Simulation summary

ordered Sc0.5Ga0.5N in R-3m, neutral N antisite on the Ga site (NGa), 28-atom supercell, referenced to the pure elements; GGA-PBEsol; E_form 5.22 eV
InGaTe2, neutral In vacancy (site 2 of 2) in a sheet, 36-atom cell, from the pure elements; GGA-PBE; E_form 2.36 eV
Sb2S3 in C2/m, neutral Sb vacancy (VSb) (5-fold site), 30-atom simulation cell, Sb-rich chemical potentials; SevenNet-0 (machine-learned potential) (remark: doubtful: it includes the strain energy of another functional's geometry); E_form 0.98 eV
HfTa2C3 in P-3m1, neutral Hf vacancy, 24-atom cell, from the pure elements; LDA (remark: doubtful: it includes the strain energy of another functional's geometry); E_form 6.88 eV
TaNb5As6 in P-6m2, neutral Nb vacancy (VNb) (site 2 of 3), 36-atom supercell, referenced to the pure elements; LAK (remark: doubtful: it includes the strain energy of another functional's geometry); E_form 3.89 eV
WTi3O8 in Cmmm, neutral O vacancy (VO) (site 2 of 3), 24-atom supercell, referenced to the pure elements; LDA (remark: doubtful: it includes the strain energy of another functional's geometry); E_form 5.85 eV
ZrTi2N3 in P-3m1, neutral N vacancy (VN) (next to 6 Ti), 24-atom supercell, referenced to the pure elements; GGA-PBEsol; E_form 2.97 eV
ordered Ge0.125Si0.875 in I-42m, neutral Si vacancy (VSi) (site 3 of 3), 32-atom simulation cell, Ge-rich chemical potentials; GGA-PBE; E_form 3.40 eV
MoNiP2 in P-3m1, neutral Ni antisite on the Mo site (NiMo), biaxial ε_∥ = +0.8%, (0001) plane in the ordered lattice's basis, cell size 36 atoms, μ_i at pure-element values; SevenNet-l3i5 (machine-learned potential); E_form 0.15 eV
GaBP2 in R3m, neutral Ga antisite on the B site (GaB), 28-atom supercell, referenced to the pure elements; r²SCAN (remark: doubtful: it includes the strain energy of another functional's geometry); E_form -0.65 eV
KInS2 in R-3m, neutral F interstitial (F_i), 28-atom supercell, referenced to the pure elements; r²SCAN (remark: doubtful: it includes the strain energy of another functional's geometry); E_form -1.28 eV
K2Sb4S7 in C2/c, neutral S vacancy (VS) (site 1 of 4), 26-atom supercell, referenced to the pure elements; r²SCAN; E_form 1.64 eV
anatase TiO2, neutral O vacancy (VO), 30-atom simulation cell, O-rich chemical potentials; SevenNet-l3i5 (machine-learned potential); E_form 4.53 eV
CdHg2Zn2Te5 in Cm, neutral Te vacancy (next to 2 Hg and 2 Zn), 30-atom cell, from the pure elements; PBE+D4 (remark: doubtful: it includes the strain energy of another functional's geometry); E_form 1.28 eV
ordered AlP0.25As0.75 in Cm, neutral As vacancy (VAs) (site 4 of 4), 32-atom supercell, referenced to the pure elements; revPBE+D3(BJ) (remark: doubtful: it includes the strain energy of another functional's geometry); E_form 4.37 eV
BaSrTi2O6 in Cm, neutral Ti vacancy (site 1 of 2), 30-atom cell, from the pure elements; LDA; E_form 15.66 eV
In2GaAlO4 in P-3m1, neutral Al interstitial (Al_i), 32-atom supercell, referenced to the pure elements; MACE-MPA-0 (machine-learned potential); E_form -0.23 eV
ordered Ge0.75Si0.25 in P-1, neutral Si antisite on the Ge site (SiGe) (site 1 of 3), 32-atom simulation cell, Ge-rich chemical potentials; MACE-MPA-0 (machine-learned potential); E_form 0.01 eV
cubic BaZrO3 in Pm-3m, neutral O vacancy, 40-atom cell, from the pure elements; SevenNet-l3i5+D3(BJ) (machine-learned potential); E_form 6.38 eV
Ga3AlP3As in R3m, neutral As vacancy (VAs), 32-atom supercell, referenced to the pure elements; GGA-PBEsol; E_form 3.41 eV
alpha-CsCl in Pm-3m, neutral Cl vacancy, 32-atom cell, Cl-rich; MACE-MPA-0 (machine-learned potential); E_form 3.36 eV
Y2AlSi2 in C2/m, neutral Si vacancy (VSi), 35-atom supercell, referenced to the pure elements; r²SCAN; E_form 1.93 eV
ordered ZnS0.5Se0.5 in P-4m2, neutral Zn vacancy (VZn), 32-atom supercell, referenced to the pure elements; MACE-MPA-0 (machine-learned potential); E_form 2.68 eV
NbSeTe in Cm, neutral Te-on-Nb antisite (next to 2 Se and 4 Te), 27-atom cell, from the pure elements; PET-MAD-S 1.6 (machine-learned potential) (remark: doubtful: it includes the strain energy of another functional's geometry); E_form 4.32 eV
TaMoS2Se2 in P3m1, neutral S vacancy (VS) (next to 3 Ta), 24-atom supercell, referenced to the pure elements; vdW-DF-cx (remark: doubtful: it includes the strain energy of another functional's geometry); E_form 3.37 eV
TiAl2 in Cmcm, neutral Al vacancy (VAl) (next to 8 Al and 4 Ti), 36-atom simulation cell, Ti-rich chemical potentials; GGA-PBEsol; E_form 1.78 eV
ordered Si0.75Ge0.25O2 in C2, neutral Ge antisite on the Si site (GeSi) (site 2 of 2), 24-atom supercell, referenced to the pure elements; GGA-PBE (remark: doubtful); E_form 3.53 eV
ordered Ge1.5Si1.5N4 in C2, neutral Ge vacancy (VGe) (site 2 of 2), 28-atom supercell, referenced to the pure elements; PET-OMat-S (machine-learned potential); E_form 7.78 eV
Sc3GaC in Pm-3m, neutral Sc antisite on the Ga site (ScGa), 35-atom supercell, referenced to the pure elements; GGA-PBE; E_form 3.78 eV
ordered AlP0.5Sb0.5 in R3m, neutral Al vacancy (VAl) (next to 3 P and 1 Sb), 28-atom supercell, referenced to the pure elements; LAK (remark: doubtful: it includes the strain energy of another functional's geometry); E_form 3.51 eV
SnGe2SeTe2 in P3m1, neutral Ge vacancy (VGe) (3-fold site), 24-atom supercell, referenced to the pure elements; GGA-PBE (remark: doubtful); E_form 0.54 eV
Ti4Nb3Al9 in P4/mmm, neutral Nb antisite on the Al site (NbAl) (next to 8 Al and 4 Ti), 32-atom supercell, referenced to the pure elements; LAK (remark: doubtful: it includes the strain energy of another functional's geometry); E_form -0.86 eV